Calculations on rhombohedral BaAlF₆ in No. 166 with r2SCAN yield a resistivity times mean free path along worst axis of 197 ×10⁻¹⁶ Ω m² and a spin polarisation of current of -100 %. Calculations on monoclinic Sc₄ZnGa in No. 11 with r2SCAN yield an electrons per atom (filled shells, Ga 4p) of 2.9 and a band centre from the Fermi level (filled shells, Ga 4p) of -2.12 eV. With r2SCAN, we obtain for VW5Mo4 in P4/mmm a colour CIELAB (L*) of 79, a colour CIELAB (a*) of 2, a colour CIELAB (b*) of 0.00 and a colour CIELAB (C*) of 2. With r2SCAN+rVV10 shifted to the HSE06 gap, we obtain for C9H12BIO5 in P-1 an onset of direct absorption at 1 per μm of 4.35 eV, a calculated onset above band gap of 0.01 eV, an onset of direct absorption at 10 per μm of 4.48 eV, a direct absorption at 589 nm of 0.00 per μm and an efficiency of an ideal solar cell 0.5 μm thick by direct absorption of 0.0 %. With r2SCAN+rVV10, we obtain for orthorhombic In₃SbTe₂ in No. 71 a permittivity at 633 nm (ε1) of 14 and a permittivity at 633 nm (ε2) of 20. Calculations on tetragonal SrCuSn₃ in No. 107 with r2SCAN yield a states at the Fermi level per eV per atom of its element (Sr 4d) of 0.15, a states at the Fermi level per eV per atom of its element (Cu 3d) of 0.069, a states at the Fermi level per eV per atom of its element (Sn 5s) of 0.057 and a states at the Fermi level per eV per atom of its element (Sn 5p) of 0.26. With r2SCAN, we obtain for hexagonal Ba₃YRu₂O₉ in No. 194 a field gradient Vzz (Y) of 0.56 ×10²¹ V/m², a field gradient's asymmetry (Y) of 0.00, a field gradient Vzz (Ru) of -9.57 ×10²¹ V/m², a field gradient's asymmetry (Ru) of 0.00, a quadrupole coupling size (Ru) of 106 MHz and a highest NQR line (Ru) of 31.9 MHz. With r2SCAN shifted to the HSE06 gap, we obtain for orthorhombic Rb₂O₂ in No. 71 a refractive index at 589 nm (along a) of 1.61, a refractive index at 589 nm (along b) of 1.71 and a refractive index at 589 nm (along c) of 1.58.